compound	symmetry	method	result
ordered Hf0.75Ti0.25O2	P-1, No. 2	DFT (r2SCAN)	mean Hf Bader volume 9.7 Å^3; mean Ti Bader volume 7.2 Å^3; mean O Bader volume 12.1 Å^3
BaSrNbWO6	F-43m	r2SCAN+U	mean Ba Bader volume 21.1 Å^3; mean Sr Bader volume 16.9 Å^3; mean Nb Bader volume 8.9 Å^3; mean W Bader volume 12.0 Å^3; mean O Bader volume 12.8 Å^3
Pt4Sn5	P63/mmc	DFT (r2SCAN)	mean Pt Bader volume 23.0 Å^3; mean Sn Bader volume 19.5 Å^3
Tl3SrNi2F9	P-3m1	r2SCAN+U	mean Tl Bader volume 26.8 Å^3; mean Sr Bader volume 16.1 Å^3; mean Ni Bader volume 8.7 Å^3; mean F Bader volume 13.6 Å^3
Rh7La2	P6_3/mmc, No. 194	DFT (r2SCAN)	mean La Bader volume 19.7 Å^3; mean Rh Bader volume 17.3 Å^3
ThGe	Fm-3m	DFT (r2SCAN)	mean Th Bader volume 24.9 Å^3; mean Ge Bader volume 31.7 Å^3
GaPtY2	P4/mmm, No. 123	DFT (r2SCAN)	mean Y Bader volume 15.6 Å^3; mean Pt Bader volume 30.7 Å^3; mean Ga Bader volume 25.8 Å^3
Ca3YSe4	Cmmm	r2SCAN+rVV10	mean Ca Bader volume 13.7 Å^3; mean Y Bader volume 16.1 Å^3; mean Se Bader volume 35.7 Å^3
Hg2GeI6	C2/m, No. 12	r2SCAN+rVV10	mean Hg Bader volume 27.8 Å^3; mean Ge Bader volume 19.7 Å^3; mean I Bader volume 44.8 Å^3
Pd2Cr3	C2/m, No. 12	DFT (r2SCAN)	mean Cr Bader volume 12.6 Å^3; mean Pd Bader volume 17.2 Å^3
C7H5NO3S	P21/c	r2SCAN+rVV10	mean C Bader volume 10.3 Å^3; mean H Bader volume 5.4 Å^3; mean O Bader volume 18.8 Å^3; mean N Bader volume 14.4 Å^3; mean S Bader volume 6.0 Å^3
NaHgPO4	Cmcm	DFT (r2SCAN)	mean Na Bader volume 8.1 Å^3; mean Hg Bader volume 19.2 Å^3; mean P Bader volume 2.8 Å^3; mean O Bader volume 14.7 Å^3
C12H18Fe3N4O18	P-1, No. 2	r2SCAN+U+rVV10	mean N Bader volume 13.3 Å^3; mean H Bader volume 2.2 Å^3; mean Fe Bader volume 9.8 Å^3; mean C Bader volume 6.7 Å^3; mean O Bader volume 16.1 Å^3
CrTlKO4	Cmcm, No. 63	DFT (r2SCAN)	mean K Bader volume 20.7 Å^3; mean Tl Bader volume 28.5 Å^3; mean Cr Bader volume 7.4 Å^3; mean O Bader volume 18.1 Å^3
Ru5TaSc2Si2	P4/mbm, No. 127	DFT (r2SCAN)	mean Sc Bader volume 10.5 Å^3; mean Ta Bader volume 13.6 Å^3; mean Ru Bader volume 19.5 Å^3; mean Si Bader volume 10.2 Å^3
InAgBa2O4	P4/mmm, No. 123	DFT (r2SCAN)	mean Ag Bader volume 30.6 Å^3; mean Ba Bader volume 25.5 Å^3; mean In Bader volume 10.8 Å^3; mean O Bader volume 14.1 Å^3